| Crystal | Theory | Closest atomic contact across the interface [angstrom] | Interface dipole [eV] |
|---|---|---|---|
| P63/mmc Zr(10-10) on 4H SiC(11-20) | r²SCAN+rVV10 | 2.16 | -0.847 |
| β-W (111) on top of zircon-type YVO4 (100) | r²SCAN+rVV10 | 1.95 | -0.282 |
| rock-salt NiO (100) on top of cubic Si (100) | r²SCAN+rVV10 | 1.73 | -1.11 |
| P63/mmc Ti2InN(0001) on Fm-3m K2O(111) | r²SCAN+rVV10 | 3.40 | 2.69 |
| Fm-3m DyH2(111) on P63mc AlN(10-10) | r²SCAN+rVV10 | 1.66 | 0.0295 |
| Fm-3m Au(110) on P42/mnm Bi2MgO6(110) | r²SCAN+rVV10 | 2.12 | -1.81 |
| D03 LaMg3 (111) on top of rhombohedral AlF3 (0001) | r²SCAN+rVV10 | 1.96 | -2.46 |
| fcc Cu (110) on top of cubic BaZrO3 (100), fit 3 | r²SCAN+rVV10 | 2.02 | 1.55 |
| fcc Pt (111) on top of InSe (0001) (P-6m2) | r²SCAN+rVV10 | 2.54 | 1.08 |
| Fm-3m Pt(111) on Fm-3m KCl(100), fit 2 | r²SCAN+rVV10 | 2.46 | 1.75 |
| fcc Pt (111) on top of cubic Li3Sb (111) | r²SCAN+rVV10 | 2.36 | 2.61 |
| trigonal B2O3 (01-11) on top of tetragonal PbTiO3 (210) | r²SCAN+rVV10 | 1.46 | 1.97 |
| cubic ZrN (100) on top of rhombohedral BaGeF6 (10-10) | r²SCAN+rVV10 | 2.02 | -1.67 |
| Fm-3m Rh(110) on Pm-3m Ca3BiN(110) | r²SCAN+rVV10 | 2.10 | 2.69 |
| hexagonal Ti (10-10) on top of zircon-type CaCrO4 (100) | r²SCAN+rVV10 | 1.86 | -1.38 |
| hexagonal Ti (0001) on top of β-BaCu4S3 (021) | r²SCAN+rVV10 | 2.38 | 0.428 |
| cubic PtAl (100) on top of monoclinic ZrO2 (11-1) | r²SCAN+rVV10 | 1.81 | 0.362 |
| trigonal Ag2F (10-10) on top of hexagonal InN (11-20) | r²SCAN+rVV10 | 2.11 | -0.126 |
| hexagonal Zr (10-10) on top of orthorhombic MgGeN2 (100) | r²SCAN+rVV10 | 2.02 | 0.0522 |
| α-Al (110) on top of rhombohedral CaSnF6 (01-12), fit 2 | r²SCAN+rVV10 | 1.75 | 0.0871 |
| delafossite PtCoO2 (01-12) on top of cubic ZnSe (110) | r²SCAN+rVV10 | 2.05 | 0.144 |
| P63/mmc NiSb(0001) on P-3m1 La2O3(0001) | r²SCAN+rVV10 | 1.88 | 1.75 |
| Fm-3m LiH(100) on Fd-3m Si(100), fit 3 | r²SCAN+rVV10 | 1.70 | -2.57 |
| 1T-PdTe2 (0001) on top of fluorite-type HgF2 (111) | r²SCAN+rVV10 | 2.98 | -1.39 |
| hexagonal WN (10-12) on top of cubic Ge (100) | r²SCAN+rVV10 | 2.47 | -0.00177 |
| cubic PrB6 (111) on top of trigonal MgBr2 (0001) | r²SCAN+rVV10 | 3.27 | 0.376 |
| hexagonal Ru7B3 (11-20) on top of cubic RbCl (110) | r²SCAN+rVV10 | 2.46 | 2.24 |
| Pm-3m TiRu(110) on P63/mmc LiO(11-20) | r²SCAN+rVV10 | 1.91 | 1.53 |
| P63/mmc Ti(0001) on Pnma Sb2S3(101) | r²SCAN+rVV10 | 2.33 | -0.553 |
| Fm-3m Ag(100) on Fm-3m Li3Sb(100), fit 3 | r²SCAN+rVV10 | 2.44 | 1.67 |
| P42/mnm IrO2(100) on P42/mnm ZnSb2O6(100) | r²SCAN+rVV10 | 1.99 | -0.331 |
| hexagonal PtSb (10-10) on top of orthorhombic BaTiO3 (010) | r²SCAN+rVV10 | 2.37 | 0.571 |